Calculated properties

compound  symmetry  case  functional  remark  result
ordered MoSe1.25S0.75  Cm  Va_S (q = 0) (site 3 of 3), 24 atoms per supercell, pure elements as reference  r2SCAN  doubtful: it includes the strain energy of another functional's geometry  formation energy 3.24 eV
ilmenite-type manganese metagermanate  R-3  -  PBE  -  calculated widest gap near the Fermi level 1.197 eV; calculated gap between filled and empty levels 1.197 eV